DFT results

crystal, symmetry, case, functional, HSE06-calculated depth ΔE of the deepest defect level from the closer of Ec and Ev [eV]
strontium metaniobate, No. 14, Co_i center, the study of a defect in HSE06 (with r2SCAN's lattice and size correction), 1.38